Within r²SCAN, LiGa2Al (P4/mmm) is found to have a width of the energy window where the principal components of Re ε differ in sign of 0.00 eV, a chroma C* of 3, a CIE 1976 lightness (L*) of 92, an a* (redness/greenness) of -2, a b* value of -3 and a smallest eigenvalue of the plasma frequency tensor of 9.52 eV.

NaCuSi (Pnma) was studied in r²SCAN, where its width of the energy window where the principal components of Re ε differ in sign equals 0.00 eV, its chroma C* equals 3, its CIE 1976 lightness (L*) equals 79, its a* (redness/greenness) equals 1, its b* value equals -3 and its smallest eigenvalue of the plasma frequency tensor equals 3.13 eV.

LaIn14As (P4/mmm) was studied in r2SCAN+rVV10, where its width of the energy window where the principal components of Re ε differ in sign equals 0.00 eV, its chroma C* equals 1, its CIE 1976 lightness (L*) equals 95, its a* (redness/greenness) equals -1, its b* value equals 1 and its smallest eigenvalue of the plasma frequency tensor equals 1.91 eV.

LiCaAg2SnBi (P-4m2) was studied in r²SCAN, where its width of the energy window where the principal components of Re ε differ in sign equals 0.00 eV, its chroma C* equals 21, its CIE 1976 lightness (L*) equals 57, its a* (redness/greenness) equals 16, its b* value equals -14 and its smallest eigenvalue of the plasma frequency tensor equals 3.38 eV.

Within r²SCAN, LiCu2Al4 (R-3m) is found to have a width of the energy window where the principal components of Re ε differ in sign of 0.00 eV, a chroma C* of 10, a CIE 1976 lightness (L*) of 81, an a* (redness/greenness) of -5, a b* value of -8 and a smallest eigenvalue of the plasma frequency tensor of 6.26 eV.

Within r2SCAN+rVV10, Cu3Se4 (Amm2) is found to have a width of the energy window where the principal components of Re ε differ in sign of 0.37 eV, a chroma C* of 5, a CIE 1976 lightness (L*) of 65, an a* (redness/greenness) of 5, a b* value of 2 and a smallest eigenvalue of the plasma frequency tensor of 1.35 eV.

Within r²SCAN, SrLa3Te4 (Pm-3m) is found to have a width of the energy window where the principal components of Re ε differ in sign of 0.00 eV, a chroma C* of 25, a CIE 1976 lightness (L*) of 39, an a* (redness/greenness) of 22, a b* value of -11 and a smallest eigenvalue of the plasma frequency tensor of 4.22 eV.

Within r²SCAN, GeSb3Se6 (R3) is found to have a width of the energy window where the principal components of Re ε differ in sign of 0.00 eV, a chroma C* of 4, a CIE 1976 lightness (L*) of 76, an a* (redness/greenness) of 0.00, a b* value of -4 and a smallest eigenvalue of the plasma frequency tensor of 1.17 eV.

CaNb4O8 (Cm) was studied in r²SCAN, where its width of the energy window where the principal components of Re ε differ in sign equals 0.00 eV, its chroma C* equals 4, its CIE 1976 lightness (L*) equals 55, its a* (redness/greenness) equals -2, its b* value equals -3 and its smallest eigenvalue of the plasma frequency tensor equals 1.14 eV.

MgPtSn (P-62m) was studied in r²SCAN, where its width of the energy window where the principal components of Re ε differ in sign equals 0.00 eV, its chroma C* equals 10, its CIE 1976 lightness (L*) equals 81, its a* (redness/greenness) equals 5, its b* value equals 8 and its smallest eigenvalue of the plasma frequency tensor equals 4.78 eV.

Ta3Zn2Al10 (C2/m) was studied in r²SCAN, where its width of the energy window where the principal components of Re ε differ in sign equals 0.00 eV, its chroma C* equals 3, its CIE 1976 lightness (L*) equals 81, its a* (redness/greenness) equals -1, its b* value equals -3 and its smallest eigenvalue of the plasma frequency tensor equals 2.35 eV.

Within r²SCAN, Sr2RhCd (P21/m) is found to have a width of the energy window where the principal components of Re ε differ in sign of 0.00 eV, a chroma C* of 1, a CIE 1976 lightness (L*) of 78, an a* (redness/greenness) of 0.00, a b* value of -1 and a smallest eigenvalue of the plasma frequency tensor of 2.45 eV.